Computed values

Q: What does r2SCAN meta-GGA give for Hf on Y's site next to N on O's site in cubic Y2O3 in Ia-3 (charge 0, on the Y site with 6 O at 2.25 to 2.33 Å, atom: N with 1 Hf at 2.03 Å and 3 Y at 2.27 to 2.35 Å, part of the defect)?
A: The ground-state partial charge on nitrogen from Bader analysis is -1.82 e.

Task: estimate the r²SCAN on r²SCAN+rVV10 geometries result for an N atom (in a molecule with no bond to the surface; bonded to 2 C and Mo; one of 2 alike) of intact adsorbed Mo(NtBu)2(NMe2)2 on α-cristobalite SiO2(101) surface with 2.4 OSi(CH3)3 and 2.4 OH groups per nm² (adsorbed at a surface density of 0.61 × 10¹⁴ per cm²) (remark: one of several forms of this termination).
Answer: Bader effective charge of nitrogen in the ground state -1.23 e, final-state Bader charge of N, including the core-hole charge -1.19 e, extra electrons in the adsorbate's Bader volumes with the core hole relative to the ground state (overestimate of charge transfer) 0.06 and initial-state ΔBE(N 1s) range across like atoms (max − min) 0.10 eV

Q: What does r²SCAN on r²SCAN+rVV10 geometries give for an N atom (in C8H24N4Ta; bonded to 2 C and Ta, and to Si of the surface) of reacted Ta(NMe2)5 (split into C8H24N4Ta (on Ni and Si) and C2H6N (on Ni and Si)) on bare NiSi(010), in the setting Pnma, whose b is the shortest axis (coverage 0.44 per nm²) (remark: the thin slab distorts; the surface is metastable, as it has a lower form; other products may be lower)?
A: The Bader effective charge of nitrogen in the ground state is -1.47 e, the final-state Bader charge of N, including the core-hole charge is -1.31 e and the extra electrons in the adsorbate's Bader volumes with the core hole relative to the ground state (overestimate of charge transfer) is 0.60.

Task: estimate the r²SCAN on r²SCAN+rVV10 geometries result for a surface N atom (bonded to 2 Si, and to Ta of the adsorbate; level with the adsorbate-free surface's top heavy atom) beside intact adsorbed Ta(NMe2)5 on β-Si3N4 (0001) surface without adsorbates (adsorbed at a surface density of 0.67 × 10¹⁴ per cm²) (remark: the surface is metastable, as it has a lower form; at best metastable, as a reacted form is lower).
Answer: Bader effective charge of nitrogen in the ground state -2.09 e and final-state Bader charge of N, including the core-hole charge -1.62 e

Q: What does r²SCAN on r²SCAN+rVV10 geometries give for an N atom (bonded to 2 C and Hf; one of 2 alike) of intact adsorbed Hf(NMe2)4 on bare Pd(111) (coverage 0.95 per nm²)?
A: The Bader effective charge of nitrogen in the ground state is -1.28 e, the final-state Bader charge of N, including the core-hole charge is -1.19 e and the extra electrons in the adsorbate's Bader volumes with the core hole relative to the ground state (overestimate of charge transfer) is 0.63.

Task: estimate the r2SCAN meta-GGA result for Mg on B's site next to interstitial H in BN in F-43m (charge 0).
Answer: atoms-in-molecules (AIM) charge of one nitrogen atom 0.4 Å from the defect's center -2.07 e, ⟨q_Bader⟩ over 3 B atoms at 1.7 Å from the defect centre 2.19 e, ⟨q_Bader⟩ over 6 N atoms at 2.7 Å from the defect centre -2.21 e, atoms-in-molecules (AIM) charge of one boron atom 3.0 Å from the defect's center 2.20 e and ⟨q_Bader⟩ over 3 B atoms at 3.1 Å from the defect centre 2.18 e

Q: What does r²SCAN on r²SCAN+rVV10 geometries give for an N atom (bonded to C and N, and to Zr of the surface) of intact adsorbed 1,2,4-triazole on hydroxylated (-111) face of monoclinic-phase ZrO2 bearing 4.5 bridging OH groups per square nanometer (adsorbed at a surface density of 0.75 × 10¹⁴ per cm²)?
A: The Bader effective charge of nitrogen in the ground state is -0.82 e, the final-state Bader charge of N, including the core-hole charge is -0.81 e and the extra electrons in the adsorbate's Bader volumes with the core hole relative to the ground state (overestimate of charge transfer) is 0.13.

Q: What does r²SCAN on r²SCAN+rVV10 geometries give for an N atom (bonded to 2 H and C, and to Ta of the surface) of intact adsorbed aniline on am-Ta2O5 with a surface OH concentration of 4.7 per nm² (adsorbed at a surface density of 0.79 × 10¹⁴ per cm²) (remark: one small patch, and a learned potential made the glass; the surface is metastable, as it has a lower form)?
A: The Bader effective charge of nitrogen in the ground state is -1.26 e, the final-state Bader charge of N, including the core-hole charge is -1.28 e and the extra electrons in the adsorbate's Bader volumes with the core hole relative to the ground state (overestimate of charge transfer) is 0.16.

Task: estimate the r2SCAN meta-GGA result for an added N atom (bonded to 1 Al at 1.84 Å, 2 Hf at 2.04 to 2.10 Å and 1 Ti at 2.44 Å; 1.6 Å into the amorphous HfO2 from the electrode's outer plane) at N on O's site (1.6 Å into the amorphous HfO2 from the electrode's outer plane) in a stack of amorphous HfO2 film with Ti3AlC(001) top and bottom electrodes (remark: one small model of the interface; the stack's own moments are left out).
Answer: Bader atomic charge QB(N) in the electronic ground state -1.97 e and increase in electron population on the core-hole atom from states within about 1 eV of the Fermi energy -0.02